At the r2SCAN meta-GGA level, Sc2SbN [P63/mmc, #194] shows a density ρ of 5.56 g/cc, an energy relative to competing phases of 241 meV atom⁻¹, a cohesive energy of 5.26 eV atom⁻¹ and a density of states at the Fermi level of 0.64 per eV per atom. According to r2SCAN+rVV10, HfTa4As5 (125) [I41, #80] has a surface energy σ of 2.14 J m⁻². At the r2SCAN meta-GGA level, Na2Ta3S6 [R32, #155] shows a volume of 19.2 Å³/atom. According to r2SCAN meta-GGA, NaBi2TaO6 [Pa-3, #205] has a magnetic moment per atom of 0.00 μB/atom. According to r2SCAN meta-GGA, Pt5Zn4Ga [Pmmm, #47] has a formation energy of -0.62 eV atom⁻¹. According to r2SCAN+rVV10, Li5Ir4H [P63/mmc, #194] has a density ρ of 11.16 g/cc, an energy relative to competing phases of 33 meV atom⁻¹, a cohesive energy of 4.33 eV atom⁻¹ and a density of states at the Fermi level of 0.43 per eV per atom. At the r2SCAN meta-GGA level, Al2B3 [R-3m, #166] shows a formation energy of -0.03 eV atom⁻¹. At the r2SCAN meta-GGA level, TlPb6BiNiSi6O21 [P-1, #2] shows a bulk modulus B of 43 GPa. At the r2SCAN meta-GGA level, HfTiAl5Si (011) [Pmm2, #25] shows a surface energy σ of 1.69 J m⁻². According to r2SCAN meta-GGA, Cu13Cd2Sn3 [I-4m2, #119] has an elastic shear modulus of 48 GPa and an E of 126 GPa. According to r2SCAN with the coupling to phonons, Sr2Pd [Pnma, #62] has a r2SCAN electronic specific heat coefficient γ, including any spin-orbit correction of 3.29 mJ/(mol K²). According to r2SCAN meta-GGA, TiTaC2 [R-3m] has a density ρ of 9.86 g/cc, an energy relative to competing phases of 10 meV atom⁻¹, a cohesive energy of 7.86 eV atom⁻¹ and a density of states at the Fermi level of 0.28 per eV per atom.